DFT results

According to DFT-PBEsol, ordered RbZn₀.₅Cd₀.₅As [P4̄m2, tetragonal] has a cell volume per atom of 27.2 A^3/atom.
According to DD-RSH-CAM, CH₃F [P2₁/c, monoclinic] has a computed VBM–CBM gap of 13.25 eV.
At the PET-OMat-S (machine-learned potential) level, CMn₂Si₂Ti₂ [I4/mmm, tetragonal] shows a bulk modulus B_0 of 165 GPa.
At the SCAN0 level, KTlBa2Br6 [R3] shows a computed VBM–CBM gap of 6.15 eV.
At the DFT-PBEsol level, Al₃As₃Ga₃PSb₂ [Cm, monoclinic] (+1.5% uniaxial strain parallel to [100]) shows a CBM effective mass of 0.22 m0.
At the DFT-HSE06 level, Cd₂LaPt [Cmcm, orthorhombic] shows a DOS near E_F (about ±0.2 eV) of 0.333 states/eV per atom.
At the MS-PBEl level, PtSbSe [P2₁3, cubic] shows a formation energy from the elements of -0.41 eV atom⁻¹.
According to SCAN, B₂BiCaO₇Sb [R3, rhombohedral] (remark: doubtful: it includes the strain energy of another functional's geometry) has a formation energy from the elements of -2.22 eV atom⁻¹.
At the DFT-HSE06 level, CsI₃Li₂ [P4̄m2, tetragonal] shows a computed VBM–CBM gap of 5.03 eV.
At the WC level, ω-Ti (+0.5% uniaxial strain parallel to [0001]) (remark: doubtful: the average over energy may be far from the value at the Fermi level itself, and can even change the other way) shows a DOS near E_F (about ±0.2 eV) of 1.020 states/eV per atom.
According to DFT-HSE06, Rb3SbO4 [Imm2] (on the lattice of Cs3SbO4) has a CBM effective mass of 0.47 m0.
According to TPSSh, GaInO₄Zn [R3m, rhombohedral] has a computed VBM–CBM gap of 2.30 eV. In the lab, GaInO4Zn (R-3m) shows a band gap of 3.5 eV (single crystal).
According to DFT-HSE06, ordered Ga₀.₅Al₀.₅Sb₀.₅As₀.₅ [Pmm2, orthorhombic] has an E_onset (α = 10 μm⁻¹) of 2.256 eV, an optical reflectivity at a wavelength of 589 nm of 34.69 %, a n at 589 nm of 3.839, an imaginary refractive index (589 nm) of 0.310, a n at 193 nm of 1.241 and an imaginary refractive index (193 nm) of 2.717.
At the DFT-HSE06 level, Cu6Si [R-3m] shows a computed VBM–CBM gap of 0.00 eV.
According to DFT-PBEsol, F₄O₂TeTl₂ [I4/m, tetragonal] (remark: without LO-TO splitting) has a highest Γ-point phonon frequency of 769 cm-1.
According to DFT-HSE06, Sr3Mg2P4 [C2/m] has a computed VBM–CBM gap of 0.50 eV.
According to DFT (LDA), MoNbSe₄ [P3̄m1, trigonal] has a DOS near E_F (about ±0.4 eV) of 0.403 states/eV per atom.
At the HSE06+BSE level, Na2ZrF6 [P-31m] shows an E_b (lowest direct exciton) of 3.848 eV, an energy of the lowest optically active exciton of 6.102 eV and a BSE refractive index at 589 nm of 1.517.
According to SevenNet-0 (machine-learned potential), ordered Cd₀.₂₅Mg₀.₇₅S₀.₆₂₅Te₀.₃₇₅ [P3m1, trigonal] (biaxially strained by -1% in the (0001) plane) has a strain energy per atom of 1.335 meV atom⁻¹ and an average in-plane normal stress (+ tensile, − compressive) of -0.767 GPa.
At the PBEsol0 level, ordered Cs₀.₅Rb₀.₅Li₂As [Pmm2, orthorhombic] shows a computed VBM–CBM gap of 1.89 eV.
At the DFT-r2SCAN level, AlB₂O₆Sr [R3̄, rhombohedral] (external pressure of 8 GPa) shows a cell volume per atom of 10.1 A^3/atom.
According to SevenNet-0 (machine-learned potential), Co₂Cu₅Ni₅ [C2/m, monoclinic] has a lowest optical phonon frequency at Γ (imaginary shown as negative) of 108.3 cm-1.
According to DFT-r2SCAN, AuMg₃Si₂Y₃ [P6̄2m, hexagonal] has a C33 of 126.1 GPa, a C44 of 74.74 GPa, a Poisson's ratio (Voigt–Reuss–Hill average) of 0.212, a polycrystalline P-wave velocity of 5.503 km/s, a speed of sound (shear waves, polycrystal) of 3.326 km/s and a θ_D from the mean sound velocity of 393.0 K.
According to DFT-PBEsol, GeHfTi [P6̄2m, hexagonal] has a formation energy from the elements of -0.76 eV atom⁻¹.